Computed values

Task: estimate the PBEsol result for the band of the antisymmetric Ge-B stretch of BH2 bonded to two Ge (mixed with the motion of the slab's own bonds; one mode per cell) at the reacting site after the step B2H6(g) → BH3* + BH3(g) (at two bonded surface atoms (bare Ge and bare Ge)) on otherwise hydrogen-covered germanium (110) face (A_cell = 1.4 nm²) (remark: not checked against measurements; the product may have lower forms).
Answer: surface-normal component of the infrared intensity per cell 0.6 km/mol